{"formula": "MgPtIn", "sg": "F-43m", "xc": "PET-OMAD-S (machine-learned potential)", "volume [Å³ per atom]": 20.9}